Computed values

a learned potential, on slabs that it relaxed and DFT didn't gives Hg3In2O6 (P6_3/mcm, #193) a weighted surface energy ⟨γ⟩ from the Wulff construction (slabs optimised with an ML potential, not with DFT) of 0.63 J/m2, a fractional contribution of the dominant facet family to the Wulff surface area, using MLFF-relaxed rather than DFT-relaxed slabs of 44 %, a Wulff shape flatness (MLIP-relaxed slabs, no DFT relaxation) of 1, a Wulff shape elongation (MLIP-relaxed slabs, no DFT relaxation) of 2.03 and an ECS sphericity from MLFF-relaxed slabs without DFT relaxation of 0.89.

a learned potential, on slabs that it relaxed and DFT didn't predicts that Na3CuF6 (Ia-3) has a weighted surface energy ⟨γ⟩ from the Wulff construction (slabs optimised with an ML potential, not with DFT) of 0.53 J/m2, a fractional contribution of the dominant facet family to the Wulff surface area, using MLFF-relaxed rather than DFT-relaxed slabs of 61 %, a Wulff shape flatness (MLIP-relaxed slabs, no DFT relaxation) of 1, a Wulff shape elongation (MLIP-relaxed slabs, no DFT relaxation) of 1 and an ECS sphericity from MLFF-relaxed slabs without DFT relaxation of 0.95.

a learned potential, on slabs that it relaxed and DFT didn't gives SrPtO3 (Pbca, #61) a weighted surface energy ⟨γ⟩ from the Wulff construction (slabs optimised with an ML potential, not with DFT) of 0.92 J/m2, a fractional contribution of the dominant facet family to the Wulff surface area, using MLFF-relaxed rather than DFT-relaxed slabs of 47 %, a Wulff shape flatness (MLIP-relaxed slabs, no DFT relaxation) of 1.09, a Wulff shape elongation (MLIP-relaxed slabs, no DFT relaxation) of 3.03 and an ECS sphericity from MLFF-relaxed slabs without DFT relaxation of 0.80.

a learned potential, on slabs that it relaxed and DFT didn't predicts that RePt2 (P-3m1, #164) (face: (0 0 1)) has a weighted surface energy ⟨γ⟩ from the Wulff construction (slabs optimised with an ML potential, not with DFT) of 2.51 J/m2, a fractional contribution of the dominant facet family to the Wulff surface area, using MLFF-relaxed rather than DFT-relaxed slabs of 38 %, a Wulff shape flatness (MLIP-relaxed slabs, no DFT relaxation) of 1.14, a Wulff shape elongation (MLIP-relaxed slabs, no DFT relaxation) of 1, an ECS sphericity from MLFF-relaxed slabs without DFT relaxation of 0.92 and a {001} contribution to the surface area of the equilibrium crystal shape (ECS), from slabs optimized with an ML potential rather than DFT of 26 %.

a learned potential, on slabs that it relaxed and DFT didn't gives CsNaZnGeP4 (I-4, #82) (face: (0 0 1)) a weighted surface energy ⟨γ⟩ from the Wulff construction (slabs optimised with an ML potential, not with DFT) of 0.57 J/m2, a fractional contribution of the dominant facet family to the Wulff surface area, using MLFF-relaxed rather than DFT-relaxed slabs of 25 %, a Wulff shape flatness (MLIP-relaxed slabs, no DFT relaxation) of 1, a Wulff shape elongation (MLIP-relaxed slabs, no DFT relaxation) of 1.35, an ECS sphericity from MLFF-relaxed slabs without DFT relaxation of 0.95 and a {001} contribution to the surface area of the equilibrium crystal shape (ECS), from slabs optimized with an ML potential rather than DFT of 0.00 %.

a learned potential, on slabs that it relaxed and DFT didn't predicts that Ti6Sn2H (I4/mmm, #139) (face: (1 0 0)) has a weighted surface energy ⟨γ⟩ from the Wulff construction (slabs optimised with an ML potential, not with DFT) of 1.73 J/m2, a fractional contribution of the dominant facet family to the Wulff surface area, using MLFF-relaxed rather than DFT-relaxed slabs of 72 %, a Wulff shape flatness (MLIP-relaxed slabs, no DFT relaxation) of 1.02, a Wulff shape elongation (MLIP-relaxed slabs, no DFT relaxation) of 1, an ECS sphericity from MLFF-relaxed slabs without DFT relaxation of 0.92 and a {100} contribution to the surface area of the equilibrium crystal shape (ECS), from slabs optimized with an ML potential rather than DFT of 1 %.

a learned potential, on slabs that it relaxed and DFT didn't gives NaMn2FeO6 (Pnma, #62) a weighted surface energy ⟨γ⟩ from the Wulff construction (slabs optimised with an ML potential, not with DFT) of 1.24 J/m2, a fractional contribution of the dominant facet family to the Wulff surface area, using MLFF-relaxed rather than DFT-relaxed slabs of 21 %, a Wulff shape flatness (MLIP-relaxed slabs, no DFT relaxation) of 1.1, a Wulff shape elongation (MLIP-relaxed slabs, no DFT relaxation) of 1.38 and an ECS sphericity from MLFF-relaxed slabs without DFT relaxation of 0.93.

a learned potential, on slabs that it relaxed and DFT didn't gives FeOF (Pnma, #62) a weighted surface energy ⟨γ⟩ from the Wulff construction (slabs optimised with an ML potential, not with DFT) of 0.98 J/m2, a fractional contribution of the dominant facet family to the Wulff surface area, using MLFF-relaxed rather than DFT-relaxed slabs of 38 %, a Wulff shape flatness (MLIP-relaxed slabs, no DFT relaxation) of 1.65, a Wulff shape elongation (MLIP-relaxed slabs, no DFT relaxation) of 1.12 and an ECS sphericity from MLFF-relaxed slabs without DFT relaxation of 0.88.